Calculated properties

crystal; space group; system; method; input longitudinal modulus for the AMSET calculation [GPa]
BiGeTe3; Cmc21; temperature: 900, bands: hse06, carriers: holes, doping: 19; strained cells' stresses (r2SCAN+rVV10); 40
Tl2InAlTe4; P4/nbm; temperature: 600, bands: hse06, carriers: electrons, doping: 19; strained cells' stresses (r2SCAN+rVV10); 49
Zn2GeSe4; I-42m; temperature: 900, bands: hse06, carriers: electrons, doping: 19; strained cells' stresses (r2SCAN); 72
hafnium oxysulfide (HfOS); P213; temperature: 300, carriers: holes, doping: 19; strained cells' stresses (r2SCAN+rVV10); 244
NaBiTeSe; R3m; temperature: 300, bands: hse06, carriers: holes, doping: 19; strained cells' stresses (r2SCAN+rVV10); 64
InGaTe2; R3m; temperature: 600, bands: hse06, carriers: electrons, doping: 19; strained cells' stresses (r2SCAN+rVV10); 45
SrNb2Se4; Pbcm; temperature: 600, bands: hse06, carriers: holes, doping: 19; strained cells' stresses (r2SCAN); 118
Tl2CuCdScTe4; C2/m; -; strained cells' stresses (r2SCAN); 51
CuAuAs2Te2; P21/c; -; strained cells' stresses (r2SCAN+rVV10); 62
ZnGaON; Pmc21; -; strained cells' stresses (r2SCAN); 249
Ge4SiTe5; R3m; temperature: 600, bands: hse06, carriers: electrons, doping: 19; strained cells' stresses (r2SCAN+rVV10); 80
CsSn3BiSb2; Pnma; temperature: 900, bands: hse06, carriers: electrons, doping: 19; strained cells' stresses (r2SCAN); 28